First-principles data

Within r2SCAN meta-GGA, ZrVO4F (C2/m) (at 300 K) is found to have a lattice thermal conductivity within one 100 nm grain (a) of 2.8 W/(m K), a lattice thermal conductivity within one 100 nm grain (b) of 2.1 W/(m K) and a lattice thermal conductivity within one 100 nm grain (c) of 2.6 W/(m K).
SnCoO₃ (R3c, No. 161) (at 600 K) was studied in r2SCAN+U, where its lattice thermal conductivity within one 100 nm grain (a) equals 4.3 W/(m K), its lattice thermal conductivity within one 100 nm grain (b) equals 4.3 W/(m K) and its lattice thermal conductivity within one 100 nm grain (c) equals 4.5 W/(m K).
zircon-type LuAsO₄ (at 600 K) was studied in r2SCAN meta-GGA, where its lattice thermal conductivity within one 100 nm grain (a) equals 3.6 W/(m K), its lattice thermal conductivity within one 100 nm grain (b) equals 3.6 W/(m K) and its lattice thermal conductivity within one 100 nm grain (c) equals 4.4 W/(m K).
FeMnSiO₄ (Pnma, No. 62) (at 300 K) was studied in r2SCAN+U, where its lattice thermal conductivity within one 100 nm grain (a) equals 1.8 W/(m K), its lattice thermal conductivity within one 100 nm grain (b) equals 4.0 W/(m K) and its lattice thermal conductivity within one 100 nm grain (c) equals 3.3 W/(m K).
Within r2SCAN meta-GGA, SnTiMg₂O₆ (R3, No. 146) (at 300 K) is found to have a lattice thermal conductivity within one 100 nm grain (a) of 5.7 W/(m K), a lattice thermal conductivity within one 100 nm grain (b) of 5.7 W/(m K) and a lattice thermal conductivity within one 100 nm grain (c) of 5.9 W/(m K).
Sr₃VB₃O₉ (R3̄, No. 148) (at 300 K) was studied in r2SCAN+U, where its lattice thermal conductivity within one 100 nm grain (a) equals 1.6 W/(m K), its lattice thermal conductivity within one 100 nm grain (b) equals 1.6 W/(m K) and its lattice thermal conductivity within one 100 nm grain (c) equals 2.4 W/(m K).
Within r2SCAN meta-GGA, CaPdIrO6 (P-31c) (at 300 K) is found to have a lattice thermal conductivity within one 100 nm grain (a) of 8.6 W/(m K), a lattice thermal conductivity within one 100 nm grain (b) of 8.6 W/(m K) and a lattice thermal conductivity within one 100 nm grain (c) of 2.9 W/(m K).
Within r2SCAN meta-GGA, La₃ONSe₂ (C2/m, No. 12) (at 300 K) is found to have a lattice thermal conductivity within one 100 nm grain (a) of 1.6 W/(m K), a lattice thermal conductivity within one 100 nm grain (b) of 2.9 W/(m K) and a lattice thermal conductivity within one 100 nm grain (c) of 1.2 W/(m K).
Within r2SCAN+rVV10, ordered MgTe₀.₂₅Se₀.₇₅ (R3m, No. 160) (at 300 K) is found to have a lattice thermal conductivity within one 100 nm grain (a) of 7.7 W/(m K), a lattice thermal conductivity within one 100 nm grain (b) of 7.7 W/(m K) and a lattice thermal conductivity within one 100 nm grain (c) of 3.6 W/(m K).
Within r2SCAN+rVV10, In₂CaP₂ (R3̄m, No. 166) (at 300 K) is found to have a lattice thermal conductivity within one 100 nm grain (a) of 4.1 W/(m K), a lattice thermal conductivity within one 100 nm grain (b) of 4.1 W/(m K) and a lattice thermal conductivity within one 100 nm grain (c) of 3.3 W/(m K).
Within r2SCAN+U, AlCo₂O₄ (Imma, No. 74) (at 300 K) is found to have a lattice thermal conductivity within one 100 nm grain (a) of 20 W/(m K), a lattice thermal conductivity within one 100 nm grain (b) of 20 W/(m K) and a lattice thermal conductivity within one 100 nm grain (c) of 18 W/(m K).
Within r2SCAN+rVV10, GdKTe₄ (P4/nbm, No. 125) (at 600 K) is found to have a lattice thermal conductivity within one 100 nm grain (a) of 0.85 W/(m K), a lattice thermal conductivity within one 100 nm grain (b) of 0.85 W/(m K) and a lattice thermal conductivity within one 100 nm grain (c) of 0.29 W/(m K).
ordered Cs₀.₇₅Na₀.₂₅Pb (Cmcm, No. 63) (at 300 K) was studied in r2SCAN meta-GGA, where its lattice thermal conductivity within one 100 nm grain (a) equals 0.16 W/(m K), its lattice thermal conductivity within one 100 nm grain (b) equals 0.14 W/(m K) and its lattice thermal conductivity within one 100 nm grain (c) equals 0.17 W/(m K).
Within r2SCAN meta-GGA, GaAg₂BO₄ (I4̄, No. 82) (at 300 K) is found to have a lattice thermal conductivity within one 100 nm grain (a) of 1.5 W/(m K), a lattice thermal conductivity within one 100 nm grain (b) of 1.5 W/(m K) and a lattice thermal conductivity within one 100 nm grain (c) of 1.0 W/(m K).
Within r2SCAN+U, BaNi(PO4)2 (P-3) (at 600 K) is found to have a lattice thermal conductivity within one 100 nm grain (a) of 2.8 W/(m K), a lattice thermal conductivity within one 100 nm grain (b) of 2.8 W/(m K) and a lattice thermal conductivity within one 100 nm grain (c) of 1.1 W/(m K).
Within r2SCAN meta-GGA, RuCa₃NaO₆ (R3̄c, No. 167) (at 600 K) is found to have a lattice thermal conductivity within one 100 nm grain (a) of 2.2 W/(m K), a lattice thermal conductivity within one 100 nm grain (b) of 2.2 W/(m K) and a lattice thermal conductivity within one 100 nm grain (c) of 2.6 W/(m K).